At the r²SCAN+rVV10 level, trigonal CuTa2S4 (P3m1, #156) shows a permittivity at 633 nm (ε1) of 14 and a permittivity at 633 nm (ε2) of 3.2. According to r²SCAN+rVV10, tetragonal Sr2Sn2Bi (P4/mbm, #127) has a permittivity at 633 nm (ε1) of -7.1 and a permittivity at 633 nm (ε2) of 22.